DFT results

## Heusler Co₂FeSi, +2.25% biaxial strain in the (001) plane
r2SCAN results
lowest optical phonon frequency at Γ (imaginary shown as negative): 247.1 cm-1

## ZrTaC in R3m, rhombohedral, on the lattice of TiTaC
PBEsol results
lowest optical phonon frequency at Γ (imaginary shown as negative): 182.7 cm-1

## Mo6CuAg in Pm-3
PBEsol results
lowest optical phonon frequency at Γ (imaginary shown as negative): 118.6 cm-1
electron-phonon coupling strength λ: 0.578
electronic mean free path at T = 300 K: 3.361 nm

## In₂S₃ in R-3m, rhombohedral
LDA results
lowest optical phonon frequency at Γ (imaginary shown as negative): -83.14 cm-1

## Sc₂In₂BN₅ in R3m, rhombohedral
PBEsol results
lowest optical phonon frequency at Γ (imaginary shown as negative): -553.3 cm-1
mean clamped-ion dielectric constant: 10.47
orientationally averaged refractive index in the long-wavelength limit: 3.236

## Ag₂CuSbTe₄ in I-42m, tetragonal
LDA results
lowest optical phonon frequency at Γ (imaginary shown as negative): 38.86 cm-1

## FeCo₃Cu₂ in P2/m, monoclinic
PBEsol results
lowest optical phonon frequency at Γ (imaginary shown as negative): 93.02 cm-1

## Cs₂KMoBrF₅ in I4mm, tetragonal, +3% biaxial strain in the (001) plane, other dimensions held
r2SCAN results
lowest optical phonon frequency at Γ (imaginary shown as negative): 47.67 cm-1

## RbNa₂CuO₂ in Pnnm, orthorhombic
PBEsol results
lowest optical phonon frequency at Γ (imaginary shown as negative): 43.95 cm-1
mean clamped-ion dielectric constant: 3.555
orientationally averaged refractive index in the long-wavelength limit: 1.885

## LaAsTe in P4/nmm, tetragonal
r2SCAN results
lowest optical phonon frequency at Γ (imaginary shown as negative): -147.2 cm-1

## CdInAsS in R3m
r2SCAN results
lowest optical phonon frequency at Γ (imaginary shown as negative): 42.79 cm-1

## NaAlSi in P6₃/mmc, hexagonal
PET-OMat-S+D3(BJ) (machine-learned potential) results
lowest optical phonon frequency at Γ (imaginary shown as negative): 74.69 cm-1

## La2Ge2Te in R-3m
HSE06 results
lowest optical phonon frequency at Γ (imaginary shown as negative): 87.41 cm-1

## ordered MgS₀.₅Te₀.₅ in I-42d, tetragonal, at 3 GPa
PBEsol results
lowest optical phonon frequency at Γ (imaginary shown as negative): 53.65 cm-1
average lattice thermal conductivity at 300 K: 4.030 W/(m K)
κ_L perpendicular to c at 300 K: 4.117 W/(m K)
κ_ph ∥ c at 300 K: 3.855 W/(m K)
κ_l,avg (300 K, no isotope scattering): 4.118 W/(m K)

## Mg5PdAl in P4/mmm
HSE06 results
lowest optical phonon frequency at Γ (imaginary shown as negative): 119.8 cm-1

## In₂GaSb₃ in I-4m2, tetragonal
PET-OMat-S (machine-learned potential) results
lowest optical phonon frequency at Γ (imaginary shown as negative): 35.87 cm-1
average lattice thermal conductivity at 300 K: 8.013 W/(m K)
κ_L perpendicular to c at 300 K: 8.697 W/(m K)
κ_ph ∥ c at 300 K: 6.643 W/(m K)
κ_l,avg (300 K, no isotope scattering): 8.058 W/(m K)